Calculated properties

We ran harmonic transition-state theory on r2SCAN+rVV10//rev-vdW-DF2 on the reaction cyclo[CCCHCHCH]* → cyclo[CCCCHCH]* + H* on Al-terminated RuAl(100) (remark: the same calculation in rev-vdW-DF2 missed its lab check on barriers) and found that its log10 of the rate constant of the forward reaction in s⁻¹ at 200 °C is -9.2, its log10 of the rate constant of the forward reaction in s⁻¹ at 300 °C is -5.2, its log10 of the rate constant of the forward reaction in s⁻¹ at 400 °C is -2.4 and its log10 of the backward rate constant in site⁻¹ s⁻¹ at 300 °C and unit coverages is 7.8.

When the reaction of Si(OH)$_3$-N(SiH$_3$)$_2$ (SiN cluster model) with liquid water to break the Si-N bond (3 further explicit waters, in pure water, an alternative to the lowest path found, direct path with no adduct) is calculated with ωB97M-V/SMD//B3LYP-D4 (remark: this method missed its lab check; ωB97M-V's Si-N barriers are far below those from measured etch rates), the overall free-energy barrier ΔG‡ (25 °C, largest climb from the reactants or any earlier minimum) is 110.6 kJ mol⁻¹.

We ran transition-state theory on r2SCAN+rVV10 on dimethylbis(methylcyclopentadienyl)hafnium adsorbed on a full inhibitor layer of aniline (bound by aniline + OH* → C6H6N* + H2O; 4.2 per nm²) on amorphous HfO2 with 6.7 OH per nm² (1.19 nm² cell, gas at 10 Pa) (remark: not checked against measurements; crowded by its periodic images; one patch of a glass that a learned potential made; with estimated vibrations) and found that its log10 of the equilibrium site occupancy (fraction of sites) by the intact molecule at 250 °C, neglecting reactions is -8.5.

We ran r2SCAN + Boltzmann transport with a constant mean free path on InPd$_2$Y$_2$ (P4/mbm) (r2SCAN structure) (remark: this method missed its lab check; a component's sign depends on the scattering that is assumed; the bands' parts of the mean Hall coefficient nearly cancel, so unequal scattering could change even its sign) and found that its weak-field ordinary Hall coefficient at 295 K with the magnetic field along the a axis is 2.04 ×10⁻¹⁰ m³/C, its ordinary weak-field Hall coefficient at 295 K with the field along the c axis (negative for electron-like carriers) is -5.78 ×10⁻¹⁰ m³/C and its directional mean of the ordinary Hall coefficient for ω$_{cτ}$ ≪ 1 at 295 K (R$_H$ < 0 for electrons) is -0.563 ×10⁻¹⁰ m³/C.

We ran CCSD(T)//ωB97X-D3(BJ) on gaseous C2F3Cl (name: chlorotrifluoroethylene) and found that its vertical ionisation energy (VIE) is 10.23 eV, its adiabatic ionization energy (AIE) is 9.76 eV and its adiabatic electron affinity is 0.18 eV.

We ran rev-vdW-DF2//r2SCAN+rVV10 on Mo(CO)6 adsorbed on a full inhibitor layer of butyl(dimethylamino)dimethylsilane (bound by SiMe2(nBu)(NMe2) → SiC8H20N* + ½ H2; 2.0 per nm²), less one molecule per cell, on bare W(110) surface (1.48 nm² cell) (remark: not checked against measurements; its electronic state is in doubt) and found that its adsorption energy for molecular (undissociated) adsorption, negative if favourable is -0.49 eV.

We ran G₀W₀@r2SCAN + r2SCAN relaxation energies on the C interstitial (C$_{i}$) in m-ZrO$_2$ (remark: a lower state may be missing; an unsure finite-size correction; the host's gap may be too narrow; not converged with the cell's size; not checked against measurements) and found that its (4+/2+) CTL above the VBM is 2.22 eV.

When the reaction Rh(acac)(CO)* → Rh(acac)* + CO* on Si-terminated MnP-type RhSi(011) (axes b < a < c) (acac: acetylacetonate) is calculated with harmonic transition-state theory on rev-vdW-DF2 (remark: this method missed its lab check on barriers), the log10 of the rate constant of the forward reaction in s⁻¹ at 200 °C is 1.9, the log10 of the rate constant of the forward reaction in s⁻¹ at 300 °C is 3.7, the log10 of the rate constant of the forward reaction in s⁻¹ at 400 °C is 4.9 and the log10 of the backward rate constant in site⁻¹ s⁻¹ at 300 °C and unit coverages is 4.8.

When an O atom (bonded to 4 In at 2.10 to 2.30 Å) in amorphous indium-gallium oxide (3:1 In:Ga) (defect-free, quenched sample 3) is calculated with LAK on r2SCAN geometries (remark: such values missed their lab check; a learned potential made the glass), the ¹⁷O quadrupole coupling C_Q (eQV_zz/h) is 2.53 MHz.

We ran r2SCAN+rVV10 on oxygen adatom on the clean GaP (110) surface (coverage 0.80 per nm²) (remark: a bond of the surface opens) and found that its shortest O-Ga bond length between adsorbate and surface is 1.82 angstrom and its shortest O-P bond length between adsorbate and surface is 1.60 angstrom.

When the Nb + I system (two neutral atoms in free space) (lowest electronic state found, spin-unrestricted) is calculated with scalar-relativistic r2SCAN, the expectation value of S² at a separation of 0.35 Å is 2.01, the expectation value of S² at a separation of 0.4 Å is 2.01, the expectation value of S² at a separation of 0.45 Å is 2.04, the expectation value of S² at a separation of 0.5 Å is 12.02, the expectation value of S² at a separation of 0.6 Å is 1.03 and the expectation value of S² at a separation of 0.7 Å is 0.00.

When gaseous Ir(C16H27)(C2H4)2 (C16H27 has SMILES Cc1c(C(C)C)c(C(C)C)[c-](C)c1C(C)C) (from the crystal with space group P21/c, 4 formula units per primitive cell, hypothetical packing copied from the Rh analogue) is calculated with rev-vdW-DF2, the electric dipole moment is 2.62 D and the average Ir-C bond distance is 2.200 angstrom.

When Pt(PF$_3$)$_3$ adsorbed on Si-terminated PtSi(011) (axes b < a < c) is calculated with rev-vdW-DF2 (remark: this method missed its lab check), the E$_f$ (vs. Pt(s), HF(g), PH$_3$(g), H$_2$(g)) is -6.73 eV.

We ran HSE06 hybrid DFT on substitutional Mo (Mo$_{Si}$) in Si-I (charge -1, spin 1/2, about D2d symmetry, nucleus: Si with 3 Si at 2.35 to 2.36 Å and 1 Mo at 2.41 Å, 2.41 Å from the atom with the most spin, mean of 4 alike) (remark: the isotropic part lacks core polarization) and found that its ²⁹Si HFC A$_{xx}$ (principal value of smallest magnitude) is 43.9 MHz, its ²⁹Si principal hyperfine coupling constant (intermediate in magnitude) is 44.5 MHz and its largest-magnitude principal component of A(²⁹Si) is 48.5 MHz.

When the K + Rb system (two neutral atoms in free space) (lowest electronic state found, relative to the separate atoms) is calculated with scalar-relativistic PBE0 (remark: not checked against measurements), the V(r = 1.2 Å) is 71.30 eV, the V(r = 1.3 Å) is 51.25 eV, the V(r = 1.4 Å) is 37.00 eV, the V(r = 1.5 Å) is 26.90 eV, the V(r = 1.6 Å) is 19.60 eV and the V(r = 1.8 Å) is 10.39 eV.

We ran one-shot HSE06 on r2SCAN+rVV10 orbitals and geometries on a free-standing (100) film of 6 cation layers cut from β (C2/m) Ga2O3 (indexed on a 12.2 × 3.0 × 5.8 Å cell, in-plane lattice relaxed, with areas as cut, bare) (remark: not checked against measurements; the k-mesh can miss a band edge) and found that its ionisation energy I (mean of top and bottom faces) is 8.23 eV, its average electron affinity (EA) of the top and bottom surfaces is 4.09 eV and its calculated band gap (counting any surface states) is 4.14 eV.

When the gas-phase reaction W(OiPr)6 + H2O → W(OH)(OiPr)5 + iPrOH is calculated with PBE0-D3(BJ) (remark: not checked against measurements), the ΔH_298K for the reaction is 19.9 kJ mol⁻¹ and the reaction entropy at a temperature of 298 K and a pressure of 1 bar is 62 J/(mol K).

We ran transition-state theory on RPBE//r2SCAN+rVV10 on the reaction O-H* + HfCl4 → O-HfCl3* + HCl (first ligand exchange) on 4H-SiC(0001), with one OH on each top Si atom (0.98 nm² cell) (remark: r2SCAN+rVV10 missed its lab check on barriers; on the hexagonally stacked one of this polytype's two terraces) and found that its common logarithm of the barrier-crossing frequency per free site, in s⁻¹, from the gas at 1 Torr and 400 °C is -8.1.

When gaseous SeH(OMe) (name: hydrido(methoxo)selenium) is calculated with binary-encounter-Bethe (BEB) theory on Hartree-Fock orbitals with an ωB97M-V threshold (remark: not checked against measurements), the peak electron-impact TICS is 8.53 Å² and the energy of the electron-impact ionisation cross-section maximum is 73 eV.

We ran r2SCAN+rVV10//rev-vdW-DF2 on H elimination from adsorbed cyclo[CCHCHCHCH] to adsorbed cyclo[CCCHCHCH] plus adsorbed H on the Si-terminated CoSi$_2$(111) surface (remark: the same calculation in rev-vdW-DF2 missed its lab check) and found that its energy barrier for the surface reaction from the adsorbed initial state is 1.05 eV.

When (cyclopentadienyl)tris(dimethylamido)hafnium adsorbed on amorphous SiO$_2$ with 4.1 Si-CH$_3$ groups/nm² (1.45 nm² cell) is calculated with r2SCAN+rVV10 (remark: one patch of a glass that a learned potential made; the slab may have a lower form), the shortest adsorbate–surface Hf–H distance (Hf of the adsorbate, H of the surface) is 3.32 angstrom and the net Bader charge of the adsorbed molecule is 0.02 e.

When Mo(CO)$_2$* → Mo(CO)* + CO* on Mo(110) is calculated with optB88-vdW//rev-vdW-DF2 (remark: the same calculation in rev-vdW-DF2 missed its lab check; an earlier saddle may be higher; the saddle is mainly another motion than the bond's breaking; the top lies below the separated reactants or products), the energy barrier for the surface reaction from the adsorbed initial state is 0.37 eV.

We ran r2SCAN meta-GGA on InAs (space group F-43m) doped with 2.8×10²⁰ cm⁻³ Si occupying 1.56% of the In sublattice (periodic array of neutral dopants, at the undoped r2SCAN+rVV10 lattice, no spin-orbit coupling) (remark: not checked against measurements) and found that its doped-to-undoped band velocity ratio at the Fermi surface, corrected for supercell band folding is 0.98, its band-unfolding weight on the Fermi surface is 90 %, its projection of the band onto Si atoms at the Fermi surface is 3.7 % and its host band weight on the substitution site before doping (at the Fermi surface) is 1.0 %.

When Mo2CoB2 (Immm) is calculated with RPBE + Boltzmann transport (remark: the same calculation in r2SCAN missed its lab check), the electron mean free path λ along a at 295 K, from the ρλ product and the phonon-limited resistivity is 5.04 nm, the b-axis electron mean free path at 295 K, ρλ/ρ$_{ph}$ is 5.36 nm, the electron mean free path λ along c at 295 K, from the ρλ product and the phonon-limited resistivity is 5.15 nm, the λ$_e$ along a (current-weighted, T = 295 K) is 5.34 nm, the current-weighted electron mean free path along the b axis at 295 K is 5.79 nm and the current-weighted average electronic mean free path in the c direction at 295 K is 5.51 nm.